Q: What does PBEsol give for Cu1 Li1 O1 (space group I4/mmm)?
A: The lowest zone-centre optic mode frequency (negative when imaginary) is 95.52 cm^-1, the average κL at 300 K is 7.106 W/m·K, the phonon thermal conductivity perpendicular to the c-axis at 300 K is 7.622 W/m·K, the lattice contribution to the c-axis thermal conductivity at 300 K is 6.076 W/m·K and the directionally averaged lattice thermal conductivity at 300 K without isotope scattering is 7.207 W/m·K.

Experiment gives unstrained LiNbO3 (R3c) an electronic permittivity of 4.5 (single crystal, at 1060 nm, square of refractive index at 1.06 um), a refractive index of 2.3 (single crystal, birefringent) and a size of the birefringence of 0.09 (single crystal, at 589 nm).
Task: estimate the r²SCAN result for ferroelectric LiNbO3 (space group R3c) (-1% biaxial strain in the (0001) plane).
Answer: lowest zone-centre optic mode frequency (negative when imaginary) 160.6 cm^-1, orientationally averaged electronic relative permittivity εr,∞ 4.918, static refractive index n(0) averaged over directions 2.218 and refractive index difference ne − no -0.044

Task: estimate the PBEsol result for Cu3 S2 (space group R32).
Answer: lowest zone-centre optic mode frequency (negative when imaginary) 123.1 cm^-1

Q: What does GAM give for Mg2 Si1 Te4 (space group I-42m)?
A: The lowest zone-centre optic mode frequency (negative when imaginary) is 44.68 cm^-1, the orientationally averaged electronic relative permittivity εr,∞ is 6.133, the static refractive index n(0) averaged over directions is 2.477 and the refractive index difference ne − no is 0.042.

Q: What does EAM (force field) give for MoPd3 (space group I4/mmm)?
A: The lowest zone-centre optic mode frequency (negative when imaginary) is 123.5 cm^-1.

Task: estimate the PBEsol result for Al2 C1 N1 O1 Y1 (space group R-3m).
Answer: lowest zone-centre optic mode frequency (negative when imaginary) 91.25 cm^-1

Q: What does PBEsol give for Al4 As1 N1 P2 (space group Pmm2) (+1% uniaxial strain along [001], other dimensions held)?
A: The lowest zone-centre optic mode frequency (negative when imaginary) is 89.40 cm^-1.

Q: What does r²SCAN give for Ca1 H6 Mg2 (space group P4/mmm) (+2.4% biaxial strain in the (110) plane)?
A: The lowest zone-centre optic mode frequency (negative when imaginary) is 115.5 cm^-1, the orientationally averaged electronic relative permittivity εr,∞ is 3.521 and the static refractive index n(0) averaged over directions is 1.876.